Calculated properties

With r2SCAN+rVV10, we obtain for Ta(NMe2)5 adsorbed on bare hexagonal La2O3(0001) (non-dissociative adsorption, θ = 0.83 nm⁻²) a shortest interfacial C-La bond, adsorbate C to substrate La of 3.10 angstrom, a shortest interfacial N-La bond, adsorbate N to substrate La of 2.66 angstrom, a shortest interfacial H-La bond, adsorbate H to substrate La of 2.67 angstrom, a shortest interfacial Ta-O bond, adsorbate Ta to substrate O of 2.00 angstrom, a largest Ta-N bond length change upon adsorption of 0.284 angstrom and a largest C-N bond length change upon adsorption of -0.013 angstrom.
With r²SCAN, we obtain for an O atom (neighbours Ga at 1.83 Å (which has 4 O), Zn at 1.94 Å (4 O), In at 2.11 Å (5 O); 3.02 Å from the defect) at an O vacancy (charge +2; the missing O was bonded to 1 In, 2 Ga and 1 Zn; nearest metals Ga at 2.1 Å, Ga at 2.3 Å, In at 2.7 Å, Ga at 3.0 Å and Zn at 3.0 Å) in non-crystalline In–Ga–Zn oxide with [In]:[Ga]:[Zn] = 2:1:1 (remark: such values missed their lab check; a learned potential made the glass; includes a lasting rearrangement of the glass; the sign means little, as η is near 1) a ¹⁷O quadrupole coupling C_Q (eQV_zz/h) of 3.99 MHz and an EFG asymmetry parameter η of 0.93.
With HISS + transition-state theory with a kT/h prefactor, we obtain for a C3≡Si• dangling bond near the SiO2/4H-SiC(11-20) interface (0.8 Å into the 4H-SiC from interface 1, total charge 0, reaction: Si-H + H2O → Si-OH + H2) (remark: one path at one site in one model; more than one step, with one saddle converged; the reactants have a lower arrangement; not checked against measurements) a decadic logarithm of the forward rate constant in 1/s, corrected for zero-point energy, at 125 °C of -7.4 and a decadic logarithm of the forward rate constant in 1/s, corrected for zero-point energy, at 400 °C of 1.1.
With RPBE//r2SCAN+rVV10, we obtain for the reaction O-H* + Ge(OMe)4 → O-Ge(OMe)3* + MeOH (first ligand exchange) on α-Al2O3(0001) hydroxylated to 15.3 bridging OH/nm² (cell area 1.37 nm²) (remark: r2SCAN+rVV10 missed its lab check on barriers; a higher saddle may lie on the way; no saddle was found) an overall energy barrier including desorption (largest rise from any state to a subsequent one) of 1.07 eV.
Calculations on gaseous V(SiH3O)(SiH3)Cl3 with ωB97X-D3(BJ) (remark: a species has a lower, rearranged form) yield a μ_tot of 3.08 D.
Calculations on the complex formed by Fe substituting for Ga and Li substituting for Ga in monoclinic Ga2O3 (charge -2, spin 5/2, on the Ga site with 6 O at a mean 2.00 Å and the Ga site with 6 O at a mean 2.00 Å, about C1 symmetry, nucleus: O with 2 Ga at 1.82 to 1.84 Å and 1 Fe at 1.99 Å, 1.99 Å from the atom with the most spin) with HSE06 yield a smallest-magnitude principal value of the ¹⁷O hyperfine tensor of -12.6 MHz, a ¹⁷O principal hyperfine coupling constant (middle by magnitude) of -14.6 MHz, a ¹⁷O principal hyperfine coupling constant (largest in magnitude) of -19.4 MHz and a core-polarisation term of the isotropic ¹⁷O HFCC of 2.17 MHz.
Calculations on CH3-precovered Ru(10-15) (7.4 CH3 per nm²) with adsorbed CH4 (supercell area of 1.35 nm²) with rev-vdW-DF2 yield a Bader charge on the adsorbate (net) of -0.01 e, a change in surface work function after adsorption of -0.03 eV and a highest adsorbate normal-mode frequency (harmonic approximation) of 3054 1/cm.
Calculations on a polar orthorhombic Hf0.5Zr0.5O2(111) thin film (space group Pca2_1) with iridium (111) top and bottom electrodes shorted together (6 cation planes thick, ordered alloy, fcc Ir strained to fit the film, abrupt single-domain model, polarization counted from cubic fluorite, with 1/2 F added for each outermost cation at its top interface) with TASK on r2SCAN+rVV10 geometries (remark: not checked against measurements; such voltages were far off in lab checks, mostly with the wrong sign) yield a built-in bias V_bi (TE minus BE electron barrier, D = 0) of 0.16 V.
With harmonic transition-state theory on optB88-vdW//rev-vdW-DF2, we obtain for H atom transfer from adsorbed CH3CH(CH3)NCHCHNC(CH2)CH3 to the Al-terminated NiAl(100) surface, leaving CH3C(CH2)NCHCHNC(CH3)CH3* (remark: the same calculation in rev-vdW-DF2 missed its lab check on barriers) a log10 of the forward rate constant in s⁻¹ at 200 °C of 8.2, a log10 of the forward rate constant in s⁻¹ at 300 °C of 9.0, a log10 of the forward rate constant in s⁻¹ at 400 °C of 9.6, a lg(k_rev/s⁻¹) at 300 °C, site-normalised, unit coverages of 5.1 and a log₁₀ of the surface reaction probability per collision from the gas phase at 300 °C of 0.0.
Calculations on the complex formed by Al substituting for Zr and La substituting for Hf in ordered Hf0.5Zr0.5O2 [Pc] (polar orthorhombic phase, Hf and Zr in alternate (001) planes, charge -1, spin 1/2, about C1 symmetry, nucleus: Hf with 7 O at 2.05 to 2.27 Å, 2.11 Å from the atom with the most spin) with r2SCAN on HSE06 geometries (remark: this charge is never the stable one; the isotropic part lacks core polarization) yield an isotropic component of the ¹⁷⁷Hf hyperfine tensor of -20.8 MHz and an axial part (A∥ − A_iso)/2 of the ¹⁷⁷Hf hyperfine tensor of 0.42 MHz.
With rev-vdW-DF2, we obtain for the band of the Si-H stretch of SiH bonded to three C (the higher in wavenumber of 2 such; 2 modes per cell) beside the reacting site before the step SiH4(g) → SiH3* + H* (at two bonded surface atoms (bare Si and bare C)) on otherwise hydrogen-terminated 4H-SiC(11-20) surface (1.1 nm² surface cell) an average bond length for the stretching mode of 1.497 angstrom.
With r²SCAN, we obtain for a Ga atom (bonded to 4 O; 2.80 Å from the defect) at interstitial H (charge -1; as a hydroxyl; nearest metals Ga at 2.5 Å, Ga at 2.6 Å, In at 2.8 Å, Ga at 2.8 Å and Ga at 3.6 Å) in amorphous In-Ga-Zn oxide (In:Ga:Zn = 1:4:1) (remark: such values missed their lab check; a learned potential made the glass; metals trap two of the electrons, and in HSE06 such forms are almost never as stable as charge +1) a NQCC C_Q for Ga-71 of 14.0 MHz and an EFG asymmetry parameter η of 0.19.
With rev-vdW-DF2, we obtain for a MoSe2 monolayer on a polar CuBiP2Se6 monolayer (2×2/1×1 stack, matching strain applied to the polar layer, its Cu-free side facing MoSe2 and its polarization P pointing away) (remark: not checked against measurements; sensitive to the choice of valence shells) an interlayer E_bind of 17.53 meV/Å^2 and a d_int (distance between the layers' facing atomic planes) of 3.350 angstrom.
With r2SCAN molecular dynamics, we obtain for the recoil ejection of HfF from the surface of initially clean amorphous HfO2 in which O is replaced by 2 F, 2.5 per square nanometre (outward-normal kick to HfF (2× Hf-O, 2× Hf-F surface bonds, Hf at −1.83 Å relative to the highest atom), 1.19 nm² cell area, 0 K, one trajectory, 17.18 eV recoil, fragment comprising the kicked atoms and ligands that remained bound to them, less any that dissociated) (remark: a learned potential made the glass) a fragment magnetic moment from atomic-sphere integration, t = 144.86 fs of 0.00 μ_B and a fragment magnetic moment from atomic-sphere integration, t = 177.14 fs of 0.00 μ_B.
Calculations on V_Si near the interface of HfO2/SiO2 on Si(001) (on the Si side, 4.4 Å from interface 1 (SiO2 on the top (001) face of Si), site with 4 Si nearest neighbors) with HSE06 (remark: one site in one model; the defect moves or rebonds away from this site; a nearby site is lower; a lower state of another sort isn't counted; not converged with the cell's size; a broken-symmetry spin state; this method missed its lab check; includes rebonding) yield a ΔQ (+2/0) of 18.7 amu^½ Å.
With LAK on r2SCAN geometries, we obtain for an O atom (bonded to 4 In at 2.08 to 2.36 Å) in non-crystalline In–Ga–Zn oxide with [In]:[Ga]:[Zn] = 10:1:1 (quenched sample no. 5, free of defects) (remark: such values missed their lab check; a learned potential made the glass) a ¹⁷O quadrupole coupling C_Q (eQV_zz/h) of 3.24 MHz.
With DD-RSH-CAM, we obtain for interstitial N in GaAl3P4 [P-43m] (an ordered alloy) (remark: a lower state may be missing; a charge may not be stable; this method missed its lab check) a most positive stable charge state of 2 e.
Calculations on F transport along the Σ9 (221) symmetric [1-10]-tilt grain boundary in face-centered cubic Rh with RPBE (remark: the same calculation in r2SCAN missed its lab check) yield an activation energy for diffusion along [1-10] (including any defect formation energy) of 0.56 eV, an activation energy for diffusion along [11-4] (including any defect formation energy) of 1.97 eV, an activation energy in the easiest direction minus the bulk value of -1.76 eV and a lowest grain-boundary diffusion activation energy relative to bulk, including the segregation energy of -2.90 eV.
With r2SCAN+rVV10//rev-vdW-DF2, we obtain for the reaction Ta(N(CH3)2)4(NH3)* → Ta(N(CH3)2)4(NH2)* + H* on N-terminated ε-TaN(10-11) (remark: this method puts whole depositions too far uphill) a reaction energy with each species adsorbed separately of -1.77 eV.
Calculations on CH3 on Mo(321) with 10.8 preadsorbed F atoms per nm² (supercell area of 1.11 nm²) with rev-vdW-DF2 (remark: this method missed its lab check on clean surfaces) yield an adsorption energy E_ads (negative = bound) of -1.86 eV and an adsorption energy relative to that on the clean surface (positive = destabilized) of 0.96 eV.
Calculations on the half-cell reaction [VO2F(OH)]⁻(aq) + H2O + H⁺(aq) + e⁻ ⇌ [VOF(OH)2(H2O)]⁻(aq) in water with PBE0-D3(BJ)/SMD//B3LYP-D4 with no outer waters (remark: the same calculation in ωB97M-V/SMD missed its lab check; the method's mean absolute error on like measurements is 0.38 V) yield a standard reduction potential vs. SHE of 0.24 V.
With r²SCAN, we obtain for an O atom (bonded to 1 In and 3 Zn; 3.96 Å from the defect) at an O vacancy with two H 4.3 Å away (charge 0; as two H on metals; the missing O was bonded to 4 In; the metals nearest to the vacant site are In at 2.2 Å, In at 2.7 Å, In at 2.7 Å, In at 2.9 Å and Zn at 3.0 Å) in amorphous In-Zn oxide (In:Zn = 1:2) (remark: such values missed their lab check; a learned potential made the glass; includes a lasting rearrangement of the glass) a ¹⁷O quadrupole coupling C_Q (eQV_zz/h) of 2.01 MHz and an EFG asymmetry parameter η of 0.87.
Calculations on an unsupported 7-cation-layer (101) slab cleaved from ferroelectric o-ZrO2 (Pca21) (polar axis ∥ c, adsorbate-free) with PBEsol on r2SCAN+rVV10 geometries (remark: not checked against measurements; it may have no barrier to the lower form; only metastable) yield a vacuum level difference between the polar faces (positive minus negative) of -1.66 eV.
Calculations on a vertical heterostructure of one HfSe2 monolayer on one polar α-In2Se3-type In2Te3 monolayer ((2×2)/(√3×√3)R30° supercell, polar layer strained to match, polarization pointing toward HfSe2 on its tetrahedral side) with rev-vdW-DF2 (remark: not checked against measurements; rough, as the gap is nearly or fully closed) yield a VB edge position relative to E_vac on the upper side of -5.191 eV and an E_CBM − E_vac (top side) of -5.193 eV.